Calculated properties

Within HSE06 hybrid DFT, ordered Cs0.5Na0.5SnSb in #160 is found to have a calculated smallest direct gap of 0.63 eV.
Within HSE06 hybrid DFT, Ca3Mg6Ge2Si3 in P63/m is found to have a calculated smallest direct gap of 0.74 eV.
Within HSE06 hybrid DFT, Tl2Ca2O5 in #36 is found to have a calculated smallest direct gap of 2.32 eV.
ordered ZnSn0.5Ge0.5P2 in #82 was studied in HSE06+D3, where its calculated smallest direct gap equals 2.04 eV, its calculated band-gap energy (incl. SOC) equals 1.93 eV, its ρ equals 4.49 g cm⁻³ and its E_compound − E_competing phases equals 6 meV/atom.
Within HSE06 hybrid DFT, RuSiSe in #31 is found to have a calculated smallest direct gap of 1.54 eV.
Within HSE06 hybrid DFT, MnZnAl3Sb3Te2 in R3m is found to have a calculated smallest direct gap of 1.62 eV.
Within HSE06 hybrid DFT, Cu2CdSiTe2S2 in #5 is found to have a calculated smallest direct gap of 1.62 eV.
BeSiN2 in Pmc21 was studied in r2SCAN+rVV10, where its calculated smallest direct gap equals 6.19 eV.
Within HSE06 hybrid DFT, AlHCl2 in #71 is found to have a calculated smallest direct gap of 5.83 eV.
Within HSE06 hybrid DFT, BiScTe3 in #62 is found to have a calculated smallest direct gap of 1.29 eV.
Within HSE06 hybrid DFT, BeSiP2 in #33 is found to have a calculated smallest direct gap of 2.16 eV.
Na4MoO5 in #14 was studied in HSE06 hybrid DFT, where its calculated smallest direct gap equals 4.29 eV.
Y3AsN4 in #160 was studied in r2SCAN meta-GGA, where its calculated smallest direct gap equals 1.31 eV.
Within HSE06 hybrid DFT, BaLaScZrO6 in C2/m is found to have a calculated smallest direct gap of 5.17 eV and a calculated band-gap energy (incl. SOC) of 5.14 eV.
Within r2SCANh, Cs2LiTaO4 in #36 is found to have a calculated smallest direct gap of 5.64 eV, a ρ of 5.27 g cm⁻³ and an E_compound − E_competing phases of 8 meV/atom.
Within HSE06 hybrid DFT, ZnGa2SnN4 in I-42m is found to have a calculated smallest direct gap of 1.90 eV.
Within HSE06 hybrid DFT, Ra2PbTiO6 in Fm-3m is found to have a calculated smallest direct gap of 2.66 eV.
ThZrTe6 in #6 was studied in r2SCAN+D4, where its calculated smallest direct gap equals 0.43 eV.
CsCuZnTe2 in #119 was studied in HSE06 hybrid DFT, where its calculated smallest direct gap equals 1.71 eV, its ρ equals 5.61 g cm⁻³ and its E_compound − E_competing phases equals 3 meV/atom.
zinc silicate phase II was studied in HSE06 hybrid DFT, where its calculated smallest direct gap equals 4.80 eV. In experiments on Zn2SiO4 (willemite, R-3), the band gap is 5.4 eV.
RbInAs4 in C2 was studied in HSE06 hybrid DFT, where its calculated smallest direct gap equals 1.76 eV.
KLuO2 in R-3m was studied in HSE06 hybrid DFT, where its calculated smallest direct gap equals 5.45 eV and its calculated band-gap energy (incl. SOC) equals 5.40 eV.
Within HSE06 hybrid DFT, Tl2Pb2O3 in #199 is found to have a calculated smallest direct gap of 2.84 eV.
calcium peroxide in #64 was studied in r2SCAN meta-GGA, where its calculated smallest direct gap equals 3.80 eV.
Within revTPSS, half-Heusler ZrRuTe is found to have a calculated smallest direct gap of 1.29 eV.
Within r2SCAN+U, RaUO4 in #57 is found to have a calculated smallest direct gap of 2.71 eV.
Within HSE06 hybrid DFT, VW6O12 in #1 is found to have a calculated smallest direct gap of 1.46 eV and a calculated band-gap energy (incl. SOC) of 1.35 eV.
Within r2SCAN+U, Ba2LaFeO6 in #225 is found to have a calculated smallest direct gap of 1.59 eV and a calculated band-gap energy (incl. SOC) of 1.56 eV.
Li2Mg3SnS6 in C2/m was studied in HSE06 hybrid DFT, where its calculated smallest direct gap equals 2.24 eV.
Within HSE06 hybrid DFT, La4O4(SeO3)Se in #2 is found to have a calculated smallest direct gap of 3.87 eV.
Within HSE06 hybrid DFT, ThMgAsN in #156 is found to have a calculated smallest direct gap of 2.26 eV.
Within HSE06 hybrid DFT, BaY4Ge3Si2O17 in P-1 is found to have a calculated smallest direct gap of 5.75 eV, a ρ of 4.57 g cm⁻³ and an E_compound − E_competing phases of 0 meV/atom.